First-principles data

Crystal & Space group & Case & Theory & Result \\
\hline
hexagonal cobalt & P6$_{3}$/mmc & tensile axis ∥ [2$\bar{1}$$\bar{1}$0], all other σ$_{ij}$ = 0 & r2SCAN meta-GGA & true tensile stress at 1% strain 1.58 GPa; true tensile stress at 1.75% strain 2.56 GPa; true tensile stress at 2.1% strain 2.92 GPa; true tensile stress at 2.5% strain 3.25 GPa; true tensile stress at 3.1% strain 3.34 GPa \\
ruthenium & P6$_{3}$/mmc & ordered substitutional alloy with Cu occupying 1/16 of the Ru sites, P$\bar{6}$m2 Ru$_{15}$Cu cell, zero net charge, [0001] tensile loading, transverse and shear stresses relaxed & RPBE & true tensile stress at 1% strain 4.53 GPa; true tensile stress at 2.5% strain 10.8 GPa; true tensile stress at 5% strain 19.9 GPa; true tensile stress at 7.5% strain 26.4 GPa; true tensile stress at 10% strain 29.3 GPa; true tensile stress at 12.5% strain 29.5 GPa \\